Calculated properties

Task: estimate the PBEsol at r²SCAN's lattice result for germanium replacing aluminum complexed with nitrogen replacing oxygen in corundum (Al2O3) (defect charge 0, C1 point symmetry).
Answer: bond length r(N–Ge) in the defect centre 1.786 Å